First-principles data

| formula | symmetry | theory | result | lab value |
|---|---|---|---|---|
| Ca₃Mg₃CuTl₂ | P6̄2m | r2SCAN | density 4.77 g/cm³; decomposition energy (negative if stable) 23 meV per atom; E_coh per atom 2.45 eV per atom; total density of states (TDOS) at E_F 0.75 per eV per atom | - |
| Ca₃Pt₂AuAs₃ | P6̄m2 | r2SCAN+rVV10 | density 8.04 g/cm³; decomposition energy (negative if stable) 19 meV per atom; E_coh per atom 4.61 eV per atom; total density of states (TDOS) at E_F 0.45 per eV per atom | - |
| Zr3B2N2 | R-3m | r2SCAN | density 6.77 g/cm³; decomposition energy (negative if stable) 14 meV per atom; E_coh per atom 7.12 eV per atom; total density of states (TDOS) at E_F 0.19 per eV per atom | - |
| Pa₂Pd₂Bi | P4/mbm | r2SCAN+rVV10 | density 13.06 g/cm³; decomposition energy (negative if stable) 78 meV per atom; E_coh per atom 5.49 eV per atom; total density of states (TDOS) at E_F 1.00 per eV per atom | - |
| LiAlI₄ | I4̄ | r2SCAN+rVV10 | density 3.91 g/cm³; decomposition energy (negative if stable) 6 meV per atom; E_coh per atom 2.84 eV per atom | - |
| Li₂PbSe₂ | P3̄m1 | r2SCAN+rVV10 | density 5.58 g/cm³; decomposition energy (negative if stable) 28 meV per atom; E_coh per atom 3.44 eV per atom | - |
| BaPd2As2 | C2/m | r2SCAN+rVV10 | density 7.90 g/cm³; decomposition energy (negative if stable) 25 meV per atom; E_coh per atom 4.29 eV per atom; total density of states (TDOS) at E_F 0.45 per eV per atom | - |
| MgGaO(BO₃) | Pnma | r2SCAN | density 4.27 g/cm³; decomposition energy (negative if stable) -3 meV per atom; E_coh per atom 5.74 eV per atom | - |
| LiH2PO4 | Fdd2 | PBEsol | density 2.38 g/cm³ | LiH2PO4 (Pna21): density = 2.03 g/cm³ |
| Mg₆PdGa₂ | P6̄2m | PBEsol | density 3.82 g/cm³; total density of states (TDOS) at E_F 0.39 per eV per atom | - |
| LiY2AgS4 | C2/m | r2SCAN | density 4.17 g/cm³; decomposition energy (negative if stable) 17 meV per atom | - |
| ScTaS₄ | P2/c | r2SCAN+rVV10 | density 4.68 g/cm³; E_coh per atom 5.59 eV per atom | - |